Calculated properties

## PtSbAs in P213
DFT-r2SCAN results
formation energy: -0.55 eV per atom

## CuCoSnSe4 in Imma
DFT-PBEsol results
volume per atom: 20.3 A^3/atom

## Ti2WAl in Fm-3m, (110) surface, 11.1 Å film
DFT-r2SCAN results
work function: 4.53 eV

## Ti3Cu in P4/mmm, (110) surface, 6.1 Å film
DFT-HSE06 results
remark: doubtful: it includes the strain energy of another functional's geometry
surface energy γ: 2.02 J m-2

## NaBaTa2O6 in C2/m, #12, S dopant on an O site (S_O) (site 2 of 2), 1 of 18 replaced
DFT-HSE06 results
near-Fermi-level density of states (DOS, window half-width ≈ 0.4 eV): 0.154 states/eV per atom

## MgY2Ni in P4/mmm, #123
mBEEF results
near-Fermi-level density of states (DOS, window half-width ≈ 0.4 eV): 0.707 states/eV per atom

## MgCd2STe2 in P3m1, #156, vanadium dopant on a Cd site (next to 3 S and 1 Te), 1 of 8 replaced
DFT-r2SCAN results
substitution energy E_sub: 0.66 eV

## AlSnS2 (1 0 0) in I4/mcm, #140, 11.7-Å-thick slab
DFT-HSE06 results
remark: doubtful
near-Fermi-level density of states (DOS, window half-width ≈ 0.2 eV): 0.183 states/eV per atom

## Nb3Si2 in P4/mbm
PET-OMAD-S (machine-learned potential) results
volume per atom: 15.6 A^3/atom

## CaCrO3 in Pnma, (001) surface, 10.5 Å film
DFT-r2SCAN results
remark: not the ground state
work function: 5.14 eV

## CuPt-type PdAg, neutral Ag vacancy defect (v_Ag), 32-atom host supercell
DFT (LDA) results
near-Fermi-level density of states (DOS, window half-width ≈ 0.4 eV): 0.564 states/eV per atom

## NbV2W9 in Immm
DFT-PBEsol results
theoretical band gap: 0.00 eV